DFT results

gas-phase reaction Ti(CH<sub>3</sub>O)Cl<sub>3</sub> + CH<sub>3</sub>OH → Ti(CH<sub>3</sub>O)<sub>2</sub>Cl<sub>2</sub> + HCl | transition-state theory with Eckart tunneling on ωB97M-V//ωB97X-D3(BJ) (remark: this method missed its lab check on rates) | log10 of the fraction of collisions leading to reaction at 100 °C (high-pressure limit): -7.7 | log10 of the fraction of collisions leading to reaction at 200 °C (high-pressure limit): -7.1 | log10 of the fraction of collisions leading to reaction at 300 °C (high-pressure limit): -6.8 | log10 of the fraction of collisions leading to reaction at 400 °C (high-pressure limit): -6.5
gas-phase ligand exchange Sc(Me-amd)Cp2 + Si2H6 → ScHCp2 + CH3NC(CH3)N(CH3)SiH2SiH3, Me-amd: N,N'-dimethylacetamidinate | transition-state theory with Eckart tunneling on ωB97M-V//ωB97X-D3(BJ) (remark: not checked against measurements) | log10 of the fraction of collisions leading to reaction at 100 °C (high-pressure limit): -19.0 | log10 of the fraction of collisions leading to reaction at 200 °C (high-pressure limit): -15.0 | log10 of the fraction of collisions leading to reaction at 300 °C (high-pressure limit): -13.3 | log10 of the fraction of collisions leading to reaction at 400 °C (high-pressure limit): -12.3
the gas-phase protolysis PtF6 + N2H4 → Pt(NH2NH)F5 + HF | transition-state theory with Eckart tunneling on ωB97M-V//ωB97X-D3(BJ) (remark: this method missed its lab check on rates; in ωB97M-V at 300 °C it's limited by collisions, so only an upper bound; overstated, as the saddle lies below the reactants; strong spin-orbit coupling is left out) | log10 of the fraction of collisions leading to reaction at 100 °C (high-pressure limit): 0.0 | log10 of the fraction of collisions leading to reaction at 200 °C (high-pressure limit): 0.0 | log10 of the fraction of collisions leading to reaction at 300 °C (high-pressure limit): 0.0 | log10 of the fraction of collisions leading to reaction at 400 °C (high-pressure limit): 0.0
the gas-phase protolysis SiH3N(CH3)2 + CH3SH → SiH2(N(CH3)2)(SCH3) + H2 | transition-state theory with Eckart tunneling on ωB97M-V//ωB97X-D3(BJ) (remark: this method missed its lab check on rates) | log10 of the fraction of collisions leading to reaction at 100 °C (high-pressure limit): -27.9 | log10 of the fraction of collisions leading to reaction at 200 °C (high-pressure limit): -23.2 | log10 of the fraction of collisions leading to reaction at 300 °C (high-pressure limit): -20.2 | log10 of the fraction of collisions leading to reaction at 400 °C (high-pressure limit): -18.0
gas-phase reaction Ga(C<sub>2</sub>H<sub>5</sub>)<sub>2</sub>Cl + HCl → Ga(C<sub>2</sub>H<sub>5</sub>)Cl<sub>2</sub> + C<sub>2</sub>H<sub>6</sub> | transition-state theory with Eckart tunneling on ωB97M-V//ωB97X-D3(BJ) (remark: this method missed its lab check on rates) | log10 of the fraction of collisions leading to reaction at 100 °C (high-pressure limit): -9.0 | log10 of the fraction of collisions leading to reaction at 200 °C (high-pressure limit): -8.0 | log10 of the fraction of collisions leading to reaction at 300 °C (high-pressure limit): -7.3 | log10 of the fraction of collisions leading to reaction at 400 °C (high-pressure limit): -6.8
gas-phase reaction Ti(CH<sub>3</sub>O)<sub>2</sub>Br<sub>2</sub> + CH<sub>3</sub>OH → Ti(CH<sub>3</sub>O)<sub>3</sub>Br + HBr | transition-state theory with Eckart tunneling on ωB97M-V//ωB97X-D3(BJ) (remark: this method missed its lab check on rates) | log10 of the fraction of collisions leading to reaction at 100 °C (high-pressure limit): -6.2 | log10 of the fraction of collisions leading to reaction at 200 °C (high-pressure limit): -6.1 | log10 of the fraction of collisions leading to reaction at 300 °C (high-pressure limit): -6.0 | log10 of the fraction of collisions leading to reaction at 400 °C (high-pressure limit): -6.0
gas-phase abstraction Ni(N,N,N',N'-tetramethylethylenediamine)Cl<sub>2</sub> + F → Ni(CH<sub>3</sub>N(CH<sub>2</sub>)CH<sub>2</sub>CH<sub>2</sub>N(CH<sub>3</sub>)CH<sub>3</sub>)Cl<sub>2</sub> + HF, tmeda: tetramethylethylenediamine | transition-state theory with Eckart tunneling on ωB97M-V//ωB97X-D3(BJ) (remark: not checked against measurements; in ωB97M-V at 300 °C it's limited by collisions, so only an upper bound; spin-contaminated; part of the path wasn't followed, so the barrier may be higher; overstated, as the saddle lies below the reactants) | log10 of the fraction of collisions leading to reaction at 100 °C (high-pressure limit): 0.0 | log10 of the fraction of collisions leading to reaction at 200 °C (high-pressure limit): 0.0 | log10 of the fraction of collisions leading to reaction at 300 °C (high-pressure limit): -0.1 | log10 of the fraction of collisions leading to reaction at 400 °C (high-pressure limit): -0.4
the gas-phase abstraction Cu(iPr-amd) + Cl → Cu(CH3CH(CH3)NC(CH2)NCH(CH3)CH3) + HCl, iPr-amd: N,N'-diisopropylacetamidinate | transition-state theory with Eckart tunneling on ωB97M-V//ωB97X-D3(BJ) (remark: not checked against measurements; a lower saddle may exist; the pair may be trapped as a complex) | log10 of the fraction of collisions leading to reaction at 100 °C (high-pressure limit): -0.9 | log10 of the fraction of collisions leading to reaction at 200 °C (high-pressure limit): -1.2 | log10 of the fraction of collisions leading to reaction at 300 °C (high-pressure limit): -1.4 | log10 of the fraction of collisions leading to reaction at 400 °C (high-pressure limit): -1.6
the gas-phase ligand exchange NbF5 + GeH4 → NbHF4 + GeH3F | transition-state theory with Eckart tunneling on ωB97M-V//ωB97X-D3(BJ) (remark: not checked against measurements) | log10 of the fraction of collisions leading to reaction at 100 °C (high-pressure limit): -17.8 | log10 of the fraction of collisions leading to reaction at 200 °C (high-pressure limit): -14.7 | log10 of the fraction of collisions leading to reaction at 300 °C (high-pressure limit): -12.7 | log10 of the fraction of collisions leading to reaction at 400 °C (high-pressure limit): -11.3
the gas-phase ligand exchange SnCl2 + SiH2Cl2 → SnHCl + SiHCl3 | transition-state theory with Eckart tunneling on ωB97M-V//ωB97X-D3(BJ) (remark: not checked against measurements) | log10 of the fraction of collisions leading to reaction at 100 °C (high-pressure limit): -14.6 | log10 of the fraction of collisions leading to reaction at 200 °C (high-pressure limit): -12.7 | log10 of the fraction of collisions leading to reaction at 300 °C (high-pressure limit): -11.4 | log10 of the fraction of collisions leading to reaction at 400 °C (high-pressure limit): -10.5
gas-phase protolysis of the titanium complex Ti(CH<sub>3</sub>CH(CH<sub>3</sub>)O)4 by N<sub>2</sub>H<sub>4</sub> to give Ti(CH<sub>3</sub>CH(CH<sub>3</sub>)O)3(NH<sub>2</sub>NH) + CH<sub>3</sub>CH(CH<sub>3</sub>)OH | transition-state theory with Eckart tunneling on ωB97M-V//ωB97X-D3(BJ) (remark: this method missed its lab check on rates) | log10 of the fraction of collisions leading to reaction at 100 °C (high-pressure limit): -11.3 | log10 of the fraction of collisions leading to reaction at 200 °C (high-pressure limit): -10.2 | log10 of the fraction of collisions leading to reaction at 300 °C (high-pressure limit): -9.5 | log10 of the fraction of collisions leading to reaction at 400 °C (high-pressure limit): -8.9
gas-phase ligand exchange WH2Cp2 + SiH2I2 → WHCp2I + SiH3I | transition-state theory with Eckart tunneling on ωB97M-V//ωB97X-D3(BJ) (remark: not checked against measurements; part of the path wasn't followed, so the barrier may be higher) | log10 of the fraction of collisions leading to reaction at 100 °C (high-pressure limit): -20.0 | log10 of the fraction of collisions leading to reaction at 200 °C (high-pressure limit): -17.0 | log10 of the fraction of collisions leading to reaction at 300 °C (high-pressure limit): -15.0 | log10 of the fraction of collisions leading to reaction at 400 °C (high-pressure limit): -13.6